Relaxed structures from a DFT study of a neutral C atom on As's site in clean AlAs(001)-c(4×4)β

They can include metastable forms and reference structures, such as a clean host or a free molecule. Learned potentials proposed many of the starting structures, and made any amorphous part.

A slab (Al48As61CH12, net moment 1 μB), relaxed in r2SCAN+rVV10 with the first 28 atoms held:
122
Lattice="11.331 0 0 0 11.331 0 0 0 32.5" pbc="T T F"
H 3.426 0.594 6
H 9.092 0.594 6
H 5.072 2.239 6
H 10.737 2.239 6
H 0.594 3.426 6
H 6.259 3.426 6
H 3.426 6.259 6
H 9.092 6.259 6
H 5.072 7.904 6
H 10.737 7.904 6
H 0.594 9.092 6
H 6.259 9.092 6
As 4.249 1.416 6.994
As 9.915 1.416 6.994
As 1.416 4.249 6.994
As 7.082 4.249 6.994
As 4.249 7.082 6.994
As 9.915 7.082 6.994
As 1.416 9.915 6.994
As 7.082 9.915 6.994
Al 0 0 8.41
Al 5.665 0 8.41
Al 2.833 2.833 8.41
Al 8.498 2.833 8.41
Al 0 5.665 8.41
Al 5.665 5.665 8.41
Al 2.833 8.498 8.41
Al 8.498 8.498 8.41
As 1.429 1.383 9.829
As 7.095 1.382 9.823
As 4.215 4.261 9.826
As 9.88 4.263 9.821
As 1.43 7.048 9.823
As 7.095 7.048 9.824
As 4.215 9.928 9.821
As 9.881 9.928 9.826
Al 5.638 2.802 11.217
Al 11.299 2.809 11.218
Al 5.636 8.472 11.212
Al 11.306 8.471 11.217
Al 2.772 5.607 11.276
Al 8.441 5.607 11.272
Al 2.778 11.27 11.277
Al 8.441 11.275 11.276
As 4.223 1.377 12.642
As 9.876 1.392 12.642
As 9.883 7.047 12.636
As 4.217 7.053 12.636
As 1.356 4.202 12.68
As 7.031 4.196 12.674
As 1.371 9.855 12.68
As 7.026 9.862 12.674
Al 2.79 2.777 14.066
Al 8.457 2.791 14.09
Al 5.619 5.632 14.067
Al 11.278 5.639 14.09
Al 2.804 8.443 14.089
Al 8.463 8.45 14.067
Al 5.625 11.291 14.09
Al 11.292 11.305 14.066
As 1.378 1.373 15.488
As 7.044 1.373 15.51
As 4.202 4.208 15.461
As 9.869 4.213 15.505
As 1.378 7.038 15.51
As 7.044 7.038 15.484
As 4.208 9.874 15.505
As 9.874 9.88 15.461
Al 5.576 2.78 16.901
Al 11.294 2.792 16.921
Al 2.776 5.573 16.907
Al 8.446 5.631 16.916
Al 5.635 8.45 16.91
Al 11.305 8.509 16.901
Al 2.788 11.289 16.927
Al 8.505 11.302 16.908
As 7.017 4.177 18.295
As 4.18 7.019 18.29
As 9.903 7.065 18.29
As 7.062 9.901 18.295
As 9.949 1.328 18.354
As 4.134 1.425 18.354
As 1.423 4.132 18.358
As 1.325 9.947 18.358
Al 8.473 2.758 19.665
Al 5.525 5.527 19.685
Al 11.321 5.61 19.665
Al 2.759 8.471 19.665
Al 8.556 8.554 19.685
Al 5.608 11.324 19.665
Al 0.204 0.206 19.955
Al 2.546 2.546 19.955
As 7.041 7.04 20.894
As 9.992 4.089 21.026
As 4.088 9.992 21.026
C 1.376 1.376 21.071
As 7.041 1.375 21.124
As 1.376 7.039 21.124
As 4.117 4.117 21.19
As 9.964 9.965 21.19
Al 2.521 0.233 22.249
Al 0.232 2.522 22.249
Al 8.495 5.585 22.18
Al 5.586 8.495 22.179
Al 8.538 0.086 22.576
Al 5.543 2.663 22.576
Al 2.662 5.542 22.576
Al 0.085 8.536 22.574
As 7.121 4.305 23.716
As 9.775 6.96 23.716
As 4.306 7.12 23.715
As 6.96 9.775 23.716
As 4.038 1.312 23.929
As 10.044 1.439 23.926
As 1.312 4.036 23.93
As 1.441 10.041 23.923
As 8.978 3.284 25.109
As 10.796 5.103 25.108
As 6.137 6.137 25.13
As 7.944 7.944 25.13
As 3.286 8.977 25.106
As 5.104 10.796 25.108

A slab (Al48As61CH12, net moment 1 μB), relaxed in r2SCAN+rVV10 with the first 28 atoms held:
122
Lattice="11.331 0 0 0 11.331 0 0 0 32.5" pbc="T T F"
H 3.426 0.594 6
H 9.092 0.594 6
H 5.072 2.239 6
H 10.737 2.239 6
H 0.594 3.426 6
H 6.259 3.426 6
H 3.426 6.259 6
H 9.092 6.259 6
H 5.072 7.904 6
H 10.737 7.904 6
H 0.594 9.092 6
H 6.259 9.092 6
As 4.249 1.416 6.994
As 9.915 1.416 6.994
As 1.416 4.249 6.994
As 7.082 4.249 6.994
As 4.249 7.082 6.994
As 9.915 7.082 6.994
As 1.416 9.915 6.994
As 7.082 9.915 6.994
Al 0 0 8.41
Al 5.665 0 8.41
Al 2.833 2.833 8.41
Al 8.498 2.833 8.41
Al 0 5.665 8.41
Al 5.665 5.665 8.41
Al 2.833 8.498 8.41
Al 8.498 8.498 8.41
As 1.428 1.388 9.816
As 7.097 1.377 9.821
As 4.21 4.264 9.823
As 9.889 4.258 9.816
As 1.429 7.047 9.819
As 7.091 7.056 9.817
As 4.22 9.927 9.814
As 9.88 9.927 9.821
Al 5.646 2.811 11.214
Al 11.317 2.812 11.225
Al 5.643 8.485 11.222
Al 11.303 8.468 11.215
Al 2.766 5.609 11.286
Al 8.442 5.609 11.26
Al 2.786 11.283 11.263
Al 8.44 11.266 11.286
As 4.225 1.387 12.626
As 9.885 1.392 12.624
As 9.877 7.043 12.625
As 4.223 7.057 12.622
As 1.374 9.867 12.649
As 1.362 4.199 12.705
As 7.038 4.204 12.659
As 7.027 9.862 12.704
Al 11.295 11.302 14.047
Al 5.625 0.003 14.102
Al 2.84 2.793 14.092
Al 8.476 2.795 14.075
Al 5.624 5.644 14.067
Al 11.236 5.622 14.101
Al 8.453 8.406 14.093
Al 2.81 8.463 14.056
As 1.38 7.04 15.437
As 9.87 9.876 15.43
As 1.381 1.381 15.46
As 7.027 1.449 15.501
As 4.284 4.196 15.494
As 9.801 4.235 15.542
As 7.066 6.969 15.528
As 4.216 9.879 15.483
Al 2.81 5.616 16.824
Al 11.269 8.439 16.832
Al 8.469 11.32 16.824
Al 2.817 -0.001 16.883
Al 11.277 2.793 16.868
Al 5.64 8.431 16.875
Al 5.866 3.035 17.056
Al 8.198 5.381 17.107
As 4.274 1.481 18.219
C 7.019 4.186 18.227
As 9.833 6.996 18.211
As 1.343 9.883 18.246
As 7.068 9.904 18.248
As 9.807 1.423 18.269
As 1.409 4.207 18.252
As 4.254 6.953 18.263
Al 8.195 3.019 19.358
Al 5.818 5.315 19.363
Al 5.632 0.018 19.616
Al 11.303 5.644 19.616
Al 2.796 8.426 19.601
Al 8.556 8.522 19.625
Al 11.263 0.002 19.679
Al 2.819 2.794 19.693
As 7.031 6.984 20.743
As 9.862 4.122 20.86
As 4.135 9.954 20.948
As 7.058 1.468 20.991
As 1.385 1.376 21.08
As 4.271 4.2 21.104
As 1.381 7.053 21.069
As 9.911 9.92 21.186
Al 8.481 5.635 22.096
Al 5.617 8.422 22.052
Al 11.226 2.783 22.429
Al 8.525 0.191 22.482
Al 5.535 2.613 22.517
Al 2.687 5.539 22.477
Al 2.79 11.294 22.528
Al 0.158 8.569 22.556
As 7.105 4.339 23.64
As 9.773 7.009 23.634
As 4.341 7.1 23.645
As 6.981 9.763 23.567
As 1.27 4.145 23.941
As 9.922 1.472 24.043
As 4.156 1.297 24.067
As 1.47 9.95 24.098
As 7.963 7.994 25.034
As 8.875 3.413 25.119
As 10.734 5.231 25.094
As 6.16 6.156 25.064
As 3.412 8.862 25.14
As 5.255 10.689 25.104

A slab (Al48As61CH12, net moment 1 μB), relaxed in r2SCAN+rVV10 with the first 28 atoms held:
122
Lattice="11.331 0 0 0 11.331 0 0 0 32.5" pbc="T T F"
H 3.426 0.594 6
H 9.092 0.594 6
H 5.072 2.239 6
H 10.737 2.239 6
H 0.594 3.426 6
H 6.259 3.426 6
H 3.426 6.259 6
H 9.092 6.259 6
H 5.072 7.904 6
H 10.737 7.904 6
H 0.594 9.092 6
H 6.259 9.092 6
As 4.249 1.416 6.994
As 9.915 1.416 6.994
As 1.416 4.249 6.994
As 7.082 4.249 6.994
As 4.249 7.082 6.994
As 9.915 7.082 6.994
As 1.416 9.915 6.994
As 7.082 9.915 6.994
Al 0 0 8.41
Al 5.665 0 8.41
Al 2.833 2.833 8.41
Al 8.498 2.833 8.41
Al 0 5.665 8.41
Al 5.665 5.665 8.41
Al 2.833 8.498 8.41
Al 8.498 8.498 8.41
As 1.422 1.387 9.819
As 7.101 1.381 9.821
As 4.215 4.267 9.823
As 9.883 4.259 9.814
As 7.092 7.05 9.814
As 1.432 7.05 9.819
As 4.22 9.921 9.817
As 9.883 9.93 9.821
Al 5.637 2.802 11.215
Al 11.293 2.805 11.225
Al 5.636 8.462 11.222
Al 11.312 8.477 11.215
Al 2.782 5.624 11.286
Al 8.44 5.607 11.261
Al 2.784 11.282 11.262
Al 8.455 11.282 11.286
As 4.22 1.381 12.627
As 9.882 7.048 12.612
As 9.885 1.394 12.672
As 1.362 4.199 12.661
As 7.033 4.199 12.659
As 4.224 7.055 12.669
As 1.379 9.872 12.662
As 7.028 9.863 12.659
Al 8.464 8.445 14.048
Al 2.795 2.789 14.067
Al 8.427 2.79 14.104
Al 5.62 5.594 14.096
Al 11.274 5.633 14.055
Al 2.821 8.503 14.1
Al 0.004 11.314 14.093
Al 5.621 11.288 14.077
As 1.385 7.045 15.435
As 9.874 9.882 15.43
As 1.455 1.358 15.522
As 6.97 1.399 15.505
As 4.233 4.139 15.499
As 9.87 4.214 15.483
As 7.044 7.04 15.468
As 4.194 9.949 15.545
Al 2.787 5.593 16.82
Al 0.007 8.509 16.829
Al 8.443 11.299 16.822
Al 11.326 2.792 16.866
Al 8.42 5.604 16.893
Al 5.637 8.478 16.876
Al 3.035 0.217 17.106
Al 5.367 2.542 17.068
As 9.886 1.346 18.243
C 4.208 1.398 18.238
As 6.952 4.11 18.219
As 4.182 7.021 18.24
As 9.913 7.073 18.235
As 1.421 9.954 18.222
As 1.481 4.139 18.271
As 6.996 9.976 18.268
Al 5.379 0.235 19.371
Al 3.049 2.535 19.429
Al 8.433 2.761 19.613
Al 5.546 5.523 19.622
Al 0.033 5.613 19.599
Al 2.761 8.472 19.616
Al 8.52 8.58 19.605
Al 11.322 11.295 19.691
As 7.051 7.044 20.797
As 9.953 4.142 20.933
As 4.159 10.013 20.885
As 1.464 1.396 21.002
As 6.968 1.354 20.992
As 4.165 4.092 21.104
As 1.385 7.043 21.076
As 9.913 9.909 21.182
Al 8.482 5.626 22.105
Al 5.625 8.514 22.055
Al 0.031 2.795 22.439
Al 8.491 0.136 22.479
Al 5.556 2.622 22.523
Al 2.632 5.483 22.489
Al 2.781 11.282 22.482
Al 0.135 8.54 22.557
As 7.108 4.328 23.635
As 4.335 7.092 23.567
As 6.988 9.756 23.641
As 9.768 6.979 23.657
As 4.158 1.271 24.04
As 9.932 1.474 23.954
As 1.316 4.124 24.053
As 1.466 9.94 24.065
As 6.12 6.143 25.031
As 8.89 3.371 25.1
As 10.721 5.207 25.132
As 7.948 7.948 25.065
As 3.388 8.824 25.098
As 5.212 10.678 25.124

A slab (Al48As61CH12, net moment 1 μB), relaxed in r2SCAN+rVV10 with the first 28 atoms held:
122
Lattice="11.331 0 0 0 11.331 0 0 0 32.5" pbc="T T F"
H 3.426 0.594 6
H 9.092 0.594 6
H 5.072 2.239 6
H 10.737 2.239 6
H 0.594 3.426 6
H 6.259 3.426 6
H 3.426 6.259 6
H 9.092 6.259 6
H 5.072 7.904 6
H 10.737 7.904 6
H 0.594 9.092 6
H 6.259 9.092 6
As 4.249 1.416 6.994
As 9.915 1.416 6.994
As 1.416 4.249 6.994
As 7.082 4.249 6.994
As 4.249 7.082 6.994
As 9.915 7.082 6.994
As 1.416 9.915 6.994
As 7.082 9.915 6.994
Al 0 0 8.41
Al 5.665 0 8.41
Al 2.833 2.833 8.41
Al 8.498 2.833 8.41
Al 0 5.665 8.41
Al 5.665 5.665 8.41
Al 2.833 8.498 8.41
Al 8.498 8.498 8.41
As 1.428 1.387 9.801
As 7.093 1.386 9.838
As 4.219 4.264 9.812
As 9.883 4.262 9.803
As 1.427 7.052 9.838
As 7.093 7.052 9.804
As 4.221 9.924 9.803
As 9.881 9.926 9.813
Al 5.655 2.85 11.24
Al 11.309 2.81 11.195
Al 5.641 8.478 11.213
Al 11.267 8.462 11.242
Al 2.783 11.283 11.247
Al 2.822 5.631 11.295
Al 8.452 5.615 11.263
Al 8.435 11.244 11.293
As 4.227 1.387 12.6
As 9.883 1.394 12.6
As 1.367 4.209 12.635
As 1.375 9.865 12.634
As 7.02 4.281 12.695
As 4.3 7.039 12.663
As 9.808 7.072 12.666
As 7.052 9.795 12.695
Al 2.832 2.822 14.022
Al 8.474 2.827 14.017
Al 11.257 5.634 14.019
Al 2.838 8.463 14.019
Al 5.621 11.27 14.018
Al 11.262 11.275 14.022
Al 5.88 5.89 14.256
Al 8.213 8.207 14.257
As 1.384 1.38 15.41
As 7.05 1.381 15.389
As 4.285 4.291 15.357
As 1.384 7.046 15.39
C 7.048 7.047 15.416
As 9.804 9.811 15.358
As 9.805 4.289 15.457
As 4.284 9.812 15.457
Al 8.205 5.887 16.579
Al 5.888 8.21 16.577
Al 5.621 2.817 16.771
Al 11.272 2.827 16.808
Al 2.812 5.619 16.777
Al 11.281 8.478 16.771
Al 2.822 11.27 16.814
Al 8.473 11.28 16.777
As 7.04 4.264 18.127
As 4.262 7.043 18.125
As 9.832 7.055 18.123
As 7.052 9.833 18.128
As 4.212 1.414 18.198
As 9.884 1.354 18.198
As 1.411 4.211 18.202
As 1.35 9.884 18.202
Al 8.446 2.814 19.525
Al 11.28 5.65 19.525
Al 2.814 8.446 19.525
Al 5.648 11.282 19.525
Al 5.541 5.544 19.56
Al 8.553 8.553 19.56
Al 2.791 2.79 19.657
Al 11.303 11.306 19.658
As 7.047 7.048 20.772
As 9.947 4.149 20.912
As 4.147 9.948 20.913
As 7.047 1.383 20.987
As 1.381 7.048 20.988
As 1.382 1.383 21.072
As 4.181 4.183 21.157
As 9.912 9.914 21.157
Al 8.466 5.628 22.083
Al 5.627 8.468 22.083
Al 8.544 0.16 22.503
Al 5.549 2.605 22.503
Al 11.29 2.806 22.488
Al 2.603 5.55 22.503
Al 0.159 8.546 22.502
Al 2.804 11.291 22.487
As 7.103 4.326 23.617
As 9.769 6.991 23.617
As 4.325 7.104 23.617
As 6.99 9.77 23.618
As 4.157 1.293 24.041
As 9.937 1.473 24.041
As 1.291 4.158 24.043
As 1.472 9.937 24.041
As 6.136 6.137 25.037
As 7.959 7.959 25.037
As 8.859 3.399 25.12
As 10.696 5.237 25.12
As 3.398 8.86 25.119
As 5.235 10.697 25.12

A slab (Al48As61CH12, net moment 1 μB), relaxed in r2SCAN+rVV10 with the first 28 atoms held:
122
Lattice="11.331 0 0 0 11.331 0 0 0 32.5" pbc="T T F"
H 3.426 0.594 6
H 9.092 0.594 6
H 5.072 2.239 6
H 10.737 2.239 6
H 0.594 3.426 6
H 6.259 3.426 6
H 3.426 6.259 6
H 9.092 6.259 6
H 5.072 7.904 6
H 10.737 7.904 6
H 0.594 9.092 6
H 6.259 9.092 6
As 4.249 1.416 6.994
As 9.915 1.416 6.994
As 1.416 4.249 6.994
As 7.082 4.249 6.994
As 4.249 7.082 6.994
As 9.915 7.082 6.994
As 1.416 9.915 6.994
As 7.082 9.915 6.994
Al 0 0 8.41
Al 5.665 0 8.41
Al 2.833 2.833 8.41
Al 8.498 2.833 8.41
Al 0 5.665 8.41
Al 5.665 5.665 8.41
Al 2.833 8.498 8.41
Al 8.498 8.498 8.41
As 1.426 1.389 9.805
As 7.098 1.386 9.811
As 4.219 4.26 9.839
As 9.885 4.26 9.804
As 1.428 7.048 9.811
As 7.095 7.05 9.803
As 4.22 9.926 9.799
As 9.886 9.925 9.841
Al 5.684 2.819 11.24
Al 11.31 2.809 11.216
Al 11.297 8.433 11.242
Al 5.642 8.477 11.192
Al 2.785 11.281 11.247
Al 2.745 5.604 11.292
Al 8.448 5.619 11.263
Al 8.462 11.321 11.294
As 4.225 1.388 12.601
As 4.225 7.055 12.598
As 1.373 9.869 12.635
As 7.038 9.867 12.633
As 9.869 1.469 12.665
As 1.296 4.223 12.697
As 7.115 4.186 12.695
As 9.907 6.975 12.666
Al 11.296 0 14.011
Al 2.777 2.788 14.011
Al 5.656 5.642 14.009
Al 2.783 8.431 14.031
Al 8.467 8.428 14.012
Al 5.654 11.324 14.031
Al 8.72 3.049 14.262
Al 11.039 5.383 14.263
As 1.315 1.451 15.438
As 7.121 1.45 15.363
As 4.216 4.219 15.385
C 9.878 4.218 15.423
As 1.315 6.975 15.363
As 7.122 6.973 15.443
As 4.217 9.879 15.435
As 9.878 9.881 15.385
Al 11.051 3.048 16.573
Al 8.709 5.383 16.577
Al 2.76 0.001 16.814
Al 5.648 2.791 16.772
Al 2.767 5.621 16.778
Al 5.676 8.423 16.817
Al 11.309 8.452 16.772
Al 8.472 11.326 16.778
As 9.907 1.43 18.13
As 1.335 4.189 18.134
As 7.101 4.201 18.129
As 9.894 6.995 18.124
As 4.21 1.417 18.199
As 4.189 7.022 18.192
As 1.347 9.886 18.203
As 7.074 9.908 18.196
Al 5.594 5.538 19.531
Al 8.559 8.5 19.531
Al 11.291 0.017 19.606
Al 2.749 2.804 19.606
Al 8.453 2.762 19.559
Al 0.001 5.644 19.558
Al 2.772 8.458 19.58
Al 5.636 11.325 19.579
As 7.054 7.042 20.775
As 9.953 4.142 20.917
As 4.143 9.952 20.932
As 7.048 1.382 21.045
As 1.382 7.048 21.045
As 1.379 1.386 21.052
As 4.181 4.182 21.104
As 9.914 9.915 21.105
Al 8.475 5.62 22.087
Al 5.631 8.466 22.086
Al 8.555 0.129 22.509
Al 5.528 2.624 22.507
Al 11.297 2.8 22.484
Al 2.635 5.54 22.509
Al 0.14 8.567 22.507
Al 2.791 11.305 22.49
As 7.097 4.331 23.62
As 9.764 6.999 23.62
As 4.336 7.102 23.625
As 6.993 9.76 23.626
As 4.141 1.305 24.047
As 9.95 1.459 24.037
As 1.307 4.145 24.039
As 1.46 9.953 24.047
As 8.866 3.389 25.107
As 10.707 5.23 25.107
As 6.14 6.137 25.053
As 7.959 7.955 25.053
As 3.39 8.868 25.114
As 5.227 10.706 25.115

A slab (Al48As61CH12, net moment 1 μB), relaxed in r2SCAN+rVV10 with the first 28 atoms held:
122
Lattice="11.331 0 0 0 11.331 0 0 0 32.5" pbc="T T F"
H 3.426 0.594 6
H 9.092 0.594 6
H 5.072 2.239 6
H 10.737 2.239 6
H 0.594 3.426 6
H 6.259 3.426 6
H 3.426 6.259 6
H 9.092 6.259 6
H 5.072 7.904 6
H 10.737 7.904 6
H 0.594 9.092 6
H 6.259 9.092 6
As 4.249 1.416 6.994
As 9.915 1.416 6.994
As 1.416 4.249 6.994
As 7.082 4.249 6.994
As 4.249 7.082 6.994
As 9.915 7.082 6.994
As 1.416 9.915 6.994
As 7.082 9.915 6.994
Al 0 0 8.41
Al 5.665 0 8.41
Al 2.833 2.833 8.41
Al 8.498 2.833 8.41
Al 0 5.665 8.41
Al 5.665 5.665 8.41
Al 2.833 8.498 8.41
Al 8.498 8.498 8.41
As 1.426 1.387 9.836
As 7.093 1.386 9.808
As 4.22 4.259 9.809
As 9.882 4.26 9.806
As 1.428 7.052 9.804
As 7.092 7.052 9.833
As 4.219 9.93 9.806
As 9.884 9.927 9.809
Al 5.641 2.812 11.221
Al 11.266 2.798 11.235
Al 5.653 8.516 11.231
Al 11.311 8.474 11.203
Al 2.782 5.619 11.255
Al 8.437 5.579 11.283
Al 2.822 11.296 11.287
Al 8.452 11.281 11.272
As 1.364 4.199 12.635
As 9.879 7.049 12.599
As 4.231 7.063 12.599
As 1.378 9.877 12.636
As 4.295 1.365 12.665
As 9.814 1.416 12.667
As 7.061 4.138 12.693
As 7.012 9.939 12.695
Al 2.825 2.789 14.013
Al 5.632 5.62 14.012
Al 11.247 5.6 14.031
Al 2.848 8.498 14.031
Al 8.464 8.478 14.012
Al 11.271 11.309 14.013
Al 5.874 0.214 14.258
Al 8.22 2.554 14.258
As 1.385 1.381 15.415
C 7.048 1.382 15.39
As 4.288 4.148 15.412
As 9.803 4.149 15.411
As 1.384 7.046 15.385
As 7.05 7.047 15.421
As 4.288 9.953 15.41
As 9.803 9.955 15.411
Al 8.216 0.221 16.538
Al 5.877 2.546 16.535
Al 11.278 2.795 16.822
Al 2.82 5.588 16.761
Al 8.455 5.616 16.835
Al 5.64 8.482 16.829
Al 11.275 8.51 16.755
Al 2.817 11.302 16.827
As 9.808 1.332 18.129
As 4.288 1.436 18.13
As 7.005 4.113 18.129
As 7.088 9.984 18.129
As 1.414 4.207 18.2
As 4.184 7.024 18.189
As 9.913 7.076 18.188
As 1.348 9.889 18.2
Al 5.552 5.505 19.53
Al 8.542 8.593 19.53
Al 2.84 2.785 19.605
Al 8.461 2.772 19.557
Al 0.002 5.647 19.577
Al 2.761 8.452 19.577
Al 5.634 11.325 19.557
Al 11.254 11.313 19.604
As 7.048 7.049 20.715
As 9.952 4.148 20.916
As 4.143 9.951 20.916
As 1.382 1.383 21.002
As 7.048 1.383 21.039
As 4.188 4.178 21.147
As 1.382 7.049 21.057
As 9.906 9.921 21.147
Al 8.465 5.644 22.061
Al 5.629 8.454 22.061
Al 8.546 0.146 22.521
Al 5.549 2.62 22.521
Al 11.314 2.798 22.464
Al 2.628 5.537 22.524
Al 0.134 8.561 22.523
Al 2.781 11.301 22.465
As 7.108 4.342 23.608
As 9.758 6.995 23.616
As 4.336 7.103 23.615
As 6.986 9.755 23.608
As 4.136 1.296 24.03
As 9.958 1.472 24.029
As 1.303 4.139 24.042
As 1.461 9.958 24.041
As 6.14 6.138 25.045
As 7.953 7.959 25.046
As 8.872 3.398 25.101
As 10.706 5.232 25.107
As 3.388 8.866 25.107
As 5.222 10.7 25.1

A slab (Al48As61CH12, net moment 1 μB), relaxed in r2SCAN+rVV10 with the first 28 atoms held:
122
Lattice="11.331 0 0 0 11.331 0 0 0 32.5" pbc="T T F"
H 3.426 0.594 6
H 9.092 0.594 6
H 5.072 2.239 6
H 10.737 2.239 6
H 0.594 3.426 6
H 6.259 3.426 6
H 3.426 6.259 6
H 9.092 6.259 6
H 5.072 7.904 6
H 10.737 7.904 6
H 0.594 9.092 6
H 6.259 9.092 6
As 4.249 1.416 6.994
As 9.915 1.416 6.994
As 1.416 4.249 6.994
As 7.082 4.249 6.994
As 4.249 7.082 6.994
As 9.915 7.082 6.994
As 1.416 9.915 6.994
As 7.082 9.915 6.994
Al 0 0 8.41
Al 5.665 0 8.41
Al 2.833 2.833 8.41
Al 8.498 2.833 8.41
Al 0 5.665 8.41
Al 5.665 5.665 8.41
Al 2.833 8.498 8.41
Al 8.498 8.498 8.41
As 1.427 1.387 9.805
As 7.092 1.387 9.838
As 4.216 4.26 9.812
As 9.888 4.258 9.803
As 1.428 7.052 9.838
As 7.093 7.053 9.799
As 4.217 9.928 9.803
As 9.885 9.93 9.813
Al 5.601 2.796 11.242
Al 11.306 2.813 11.215
Al 8.449 5.618 11.243
Al 5.644 8.476 11.192
Al 11.32 8.515 11.24
Al 2.77 5.579 11.293
Al 2.787 11.281 11.265
Al 8.487 11.297 11.294
As 7.04 4.203 12.63
As 4.221 7.058 12.597
As 9.889 7.054 12.598
As 7.033 9.872 12.632
As 4.146 1.406 12.668
As 9.963 1.376 12.666
As 1.386 4.134 12.696
As 1.357 9.944 12.697
Al 8.499 2.803 14.019
Al 5.599 5.611 14.022
Al 11.281 5.61 14.019
Al 2.814 8.488 14.017
Al 8.496 8.486 14.022
Al 5.596 11.295 14.019
Al 0.214 0.223 14.255
Al 2.549 2.544 14.255
C 1.383 1.382 15.408
As 7.05 1.381 15.39
As 4.144 4.15 15.357
As 1.385 7.047 15.389
As 7.05 7.046 15.417
As 9.947 9.954 15.357
As 9.946 4.151 15.458
As 4.144 9.951 15.457
Al 2.54 0.22 16.574
Al 0.222 2.546 16.571
Al 5.599 2.796 16.771
Al 2.791 5.598 16.777
Al 8.484 5.607 16.821
Al 5.61 8.49 16.814
Al 11.304 8.5 16.771
Al 8.495 11.302 16.777
As 4.133 1.397 18.131
As 9.962 1.371 18.133
As 1.394 4.133 18.136
As 1.368 9.963 18.136
As 7.024 4.182 18.195
As 4.183 7.028 18.191
As 9.914 7.072 18.19
As 7.068 9.913 18.194
Al 5.593 0.008 19.526
Al 8.501 2.758 19.527
Al 0.005 5.596 19.526
Al 2.758 8.502 19.526
Al 2.798 2.797 19.634
Al 5.547 5.551 19.583
Al 8.547 8.546 19.583
Al 11.297 11.3 19.635
As 7.048 7.048 20.785
As 9.957 4.139 20.914
As 4.137 9.959 20.915
As 7.047 1.383 20.99
As 1.382 7.048 20.99
As 1.382 1.383 21.055
As 4.18 4.182 21.157
As 9.914 9.916 21.156
Al 8.475 5.619 22.083
Al 5.618 8.477 22.082
Al 8.534 0.149 22.505
Al 5.559 2.617 22.505
Al 11.301 2.796 22.486
Al 2.615 5.56 22.505
Al 0.147 8.536 22.504
Al 2.794 11.302 22.486
As 7.108 4.329 23.623
As 9.765 6.987 23.622
As 4.329 7.109 23.622
As 6.986 9.767 23.623
As 4.161 1.297 24.036
As 9.933 1.469 24.035
As 1.296 4.161 24.037
As 1.468 9.934 24.035
As 6.137 6.138 25.043
As 7.957 7.958 25.042
As 8.863 3.395 25.121
As 10.7 5.232 25.121
As 3.394 8.864 25.12
As 5.231 10.702 25.121

A slab (Al48As61CH12, net moment 1 μB), relaxed in r2SCAN+rVV10 with the first 28 atoms held:
122
Lattice="11.331 0 0 0 11.331 0 0 0 32.5" pbc="T T F"
H 3.426 0.594 6
H 9.092 0.594 6
H 5.072 2.239 6
H 10.737 2.239 6
H 0.594 3.426 6
H 6.259 3.426 6
H 3.426 6.259 6
H 9.092 6.259 6
H 5.072 7.904 6
H 10.737 7.904 6
H 0.594 9.092 6
H 6.259 9.092 6
As 4.249 1.416 6.994
As 9.915 1.416 6.994
As 1.416 4.249 6.994
As 7.082 4.249 6.994
As 4.249 7.082 6.994
As 9.915 7.082 6.994
As 1.416 9.915 6.994
As 7.082 9.915 6.994
Al 0 0 8.41
Al 5.665 0 8.41
Al 2.833 2.833 8.41
Al 8.498 2.833 8.41
Al 0 5.665 8.41
Al 5.665 5.665 8.41
Al 2.833 8.498 8.41
Al 8.498 8.498 8.41
As 1.429 1.382 9.828
As 7.095 1.381 9.826
As 4.215 4.262 9.828
As 9.88 4.262 9.823
As 1.43 7.047 9.826
As 7.095 7.047 9.83
As 4.214 9.928 9.823
As 9.88 9.927 9.828
Al 5.64 2.805 11.216
Al 11.301 2.806 11.213
Al 5.634 8.473 11.215
Al 11.303 8.467 11.216
Al 2.773 5.608 11.276
Al 8.441 5.603 11.275
Al 2.774 11.269 11.274
Al 8.436 11.271 11.276
As 4.218 1.38 12.638
As 9.878 1.386 12.639
As 9.885 7.042 12.643
As 4.212 7.055 12.643
As 1.358 4.197 12.678
As 7.033 4.191 12.682
As 1.364 9.856 12.679
As 7.021 9.863 12.682
Al 2.797 2.782 14.065
Al 8.464 2.78 14.088
Al 5.625 5.64 14.068
Al 11.287 5.629 14.089
Al 2.793 8.449 14.089
Al 8.455 8.441 14.068
Al 5.614 11.301 14.087
Al 11.281 11.296 14.066
As 1.377 1.37 15.481
As 7.041 1.372 15.512
As 4.208 4.214 15.464
As 9.872 4.208 15.505
As 1.377 7.036 15.516
As 7.044 7.037 15.498
As 4.202 9.877 15.503
As 9.865 9.87 15.466
Al 5.621 2.826 16.9
Al 11.303 2.785 16.906
Al 2.816 5.61 16.91
Al 8.458 5.622 16.928
Al 5.625 8.461 16.918
Al 11.259 8.462 16.905
Al 2.777 11.292 16.913
Al 8.455 11.255 16.906
As 9.878 1.342 18.298
As 4.202 1.405 18.3
As 1.402 4.198 18.317
As 7.007 4.24 18.345
As 4.246 7.005 18.336
As 9.842 7.074 18.346
As 1.343 9.874 18.315
As 7.071 9.838 18.35
Al 8.469 2.795 19.665
Al 11.29 5.625 19.683
Al 2.777 8.43 19.669
Al 5.622 11.3 19.668
Al 2.818 2.804 19.76
Al 5.829 5.83 19.846
Al 11.249 11.259 19.76
Al 8.263 8.262 19.857
C 7.047 7.041 20.864
As 4.239 9.833 21.034
As 1.35 1.383 21.142
As 7.06 1.359 21.12
As 9.85 4.228 21.055
As 1.372 7.037 21.139
As 4.233 4.265 21.19
As 9.832 9.83 21.219
Al 8.228 5.88 21.921
Al 5.873 8.199 21.931
Al 5.643 2.772 22.528
Al 2.683 11.133 22.471
Al 8.572 0.124 22.615
Al 11.243 2.832 22.57
Al 2.632 5.53 22.609
Al 0.101 8.533 22.612
As 7.15 4.433 23.619
As 9.695 6.96 23.596
As 4.413 7.082 23.583
As 7.028 9.651 23.594
As 4.339 1.058 23.789
As 9.939 1.475 24.141
As 1.285 4.142 24.12
As 1.459 9.894 24.167
As 8.837 3.437 25.138
As 10.662 5.26 25.126
As 6.132 6.132 25.116
As 7.981 7.932 25.115
As 3.453 8.77 25.107
As 5.286 10.571 25.087
